With BLYP+D3, we obtain for C₁₀H₁₂O₈ in P1̄ (at 4.5 GPa) an effective mass of electrons of 3.97 m_0.

With HSE06+D3, we obtain for 3R-molybdenum(IV) selenide (uniaxial [0001] strain of +2%) an effective mass of electrons of 0.55 m_0. Measurements on MoSe2 (P63/mmc) find an electron mass of 0.8 m_e (monolayer).

Calculations on Mg₄CdHgSn₂Se₈ in Pm with PBEsol yield an effective mass of electrons of 0.17 m_0.

Calculations on C₂N₄O₄Se₃ in C2/c with rVV10 yield an effective mass of electrons of 1.89 m_0.

Calculations on FrRb2SbTe4 in I-42m with LAK yield an effective mass of electrons of 0.56 m_0.

With LDA, we obtain for PbZn₅Te₆ in P3m1 an effective mass of electrons of 0.69 m_0.

With r2SCAN+rVV10, we obtain for Ba₂SnI₆ in R3̄m an effective mass of electrons of 0.48 m_0.

With r2SCAN+D3(BJ), we obtain for HP1-silicon(IV) sulfide (uniaxial [001] strain of -3.6%) an effective mass of electrons of 0.62 m_0.